Calculated properties

Vanadium (V, which isn't a vacancy) on Hf's site in monoclinic HfO2 in P21/c (charge -2, spin 3/2, about C1 symmetry, nucleus: Hf with 7 O at 2.01 to 2.27 Å, 3.11 Å from the atom with the most spin) was studied in HSE06, where its local spin population from Voronoi analysis equals 0.004 electrons and its d-projected spin magnetization within the atom's PAW sphere equals 0.003 electrons.
Si-site Ir in β-Si₃N₄ (charge -2, spin 1/2, about C1 symmetry, nucleus: Si with 4 N at 1.63 to 1.75 Å, 3.16 Å from the atom with the most spin) was studied in HSE06 (remark: the ground state is unsure), where its local spin population from Voronoi analysis equals 0.006 electrons, its s contribution to the site's PAW-sphere spin magnetisation equals 0.001 electrons, its p-projected spin magnetization within the atom's PAW sphere equals 0.002 electrons and its d-projected spin magnetization within the atom's PAW sphere equals 0.002 electrons.
Within r2SCAN on HSE06 geometries, the Y–H complex (Y_Al–Hᵢ) in alpha-Al₂O₃ (charge 0, spin 1/2, about C1 symmetry, nucleus: Al with 6 O at 1.87 to 1.97 Å and 1 H at 1.91 Å, 1.91 Å from the atom with the most spin) (remark: this charge is never the stable one) is found to have a local spin population from Voronoi analysis of 0.002 electrons.
The S–F complex (S_C–Fᵢ) in 4H-SiC in P6₃mc (4H polytype, charge 0, spin 1/2, on the hexagonal site of C, about Cs symmetry, nucleus: Si with 4 C at 1.88 to 1.89 Å, 2.73 Å from the atom with the most spin) was studied in DD-PBE0 on HSE06 geometries (remark: probably depends on the cell's size; a mean over unlike nuclei or directions), where its local spin population from Voronoi analysis equals 0.049 electrons.
Sc on Hf's site next to Ta on Hf's site in HfZrO4 in Pc (polar orthorhombic phase, Hf and Zr in alternate (001) planes, charge -1, spin 1/2, about C1 symmetry, nucleus: Hf with 7 O at 2.04 to 2.27 Å, 3.79 Å from the atom with the most spin) was studied in DD-PBE0 on HSE06 geometries, where its local spin population from Voronoi analysis equals 0.005 electrons.
Within HSE06, the C–N complex (C_N–N_O) in sinoite (Si₂N₂O) (charge +1, spin 1/2, about C1 symmetry, nucleus: Si with 1 O at 1.61 Å, 2 N at 1.72 to 1.73 Å and 1 C at 1.89 Å, 2.93 Å from the atom with the most spin) is found to have a local spin population from Voronoi analysis of 0.031 electrons, a s contribution to the site's PAW-sphere spin magnetisation of 0.005 electrons, a p-projected spin magnetization within the atom's PAW sphere of 0.013 electrons and a d-projected spin magnetization within the atom's PAW sphere of 0.006 electrons.
The Ta–vacancy complex (Ta_Zr–V_O) in baddeleyite (ZrO₂) (charge 0, spin 1/2, on the O site with 4 Zr at a mean 2.21 Å, about C1 symmetry, nucleus: Zr with 6 O at 2.08 to 2.22 Å, 3.34 Å from the atom with the most spin) was studied in DD-PBE0 on HSE06 geometries, where its local spin population from Voronoi analysis equals 0.034 electrons.
Within PBEsol on HSE06 geometries, the C–Ti complex (C_N–Ti_Al) in wurtzite AlN in P6₃mc (charge -1, spin 1/2, about Cs symmetry, nucleus: Al with 4 N at 1.85 to 1.90 Å, 3.14 Å from the atom with the most spin, mean of 2 alike) is found to have a local spin population from Voronoi analysis of 0.007 electrons.